Within HISS, the (11-20) surface of BaAgSi [P63/mmc] (6.6 Å film) is found to have a density of states within about 0.2 eV of the Fermi level of 0.473 states/eV per atom.

the Ag3Cu2 (101) surface [P4/nmm] (8.4 Å film) was studied in HSE12, where its density of states within about 0.2 eV of the Fermi level equals 0.237 states/eV per atom.